Calculated properties

Compound & Symmetry & System & Functional & Result & lab value \\
\hline
Lu$_4$Hf$_2$C$_5$ & P$\bar{3}$m1, No. 164 & - & r2SCAN meta-GGA & magnetization M 0.00 μB/atom & - \\
PdTi$_8$As$_4$Te$_8$ & R$\bar{3}$m, No. 166 & (0001) surface & r2SCAN meta-GGA & electron work function 4.79 eV & - \\
Rb$_2$Na & P6$_3$/mmc, No. 194 & (0001) surface & r2SCAN+rVV10 & electron work function 2.32 eV & - \\
CsPt$_2$Ge$_2$ & Imma, No. 74 & - & r2SCAN meta-GGA & mean atomic volume 26.2 Å3/atom & - \\
Tl$_{10}$Sr$_{12}$O$_{17}$ & P$\bar{3}$m1, No. 164 & - & HSE06 hybrid DFT & calculated VBM–CBM gap 2.82 eV & - \\
Mo$_3$Al$_6$Si$_4$ & P6$_3$/mmc, No. 194 & - & r2SCAN meta-GGA & bulk modulus K 138 GPa & - \\
Ag4(SO4)Te & P213 & - & HSE06 hybrid DFT & calculated direct gap E$_g$^dir 1.75 eV; calculated band gap including spin-orbit coupling 1.55 eV; volumetric mass density 6.21 g/cc; energy above the lowest-energy combination of other phases -20 meV atom⁻¹ & - \\
V$_{47}$CrGa$_{15}$BC$_{16}$ & Pm, No. 6 & - & r2SCAN meta-GGA & elastic shear modulus 98 GPa; Young's modulus 251 GPa & - \\
OsAlSb & Cmce, No. 64 & (101) surface & r2SCAN+rVV10 & surface energy γ 1.08 J m-2 & - \\
AlAsO4 & C2221 & - & r2SCAN meta-GGA & volumetric mass density 3.03 g/cc; energy above the lowest-energy combination of other phases 12 meV atom⁻¹; atomisation energy per atom 5.13 eV per atom & AlAsO4 (alarsite, P3121): density 3.32 g/cm³ \\
TmAl$_{26}$B$_{54}$ & P6/mmm, No. 191 & - & r2SCAN meta-GGA & formation energy per atom -0.06 eV per atom & - \\
Mg4BeGa4 & C2/m & (001) surface & r2SCAN meta-GGA & electron work function 4.17 eV & - \\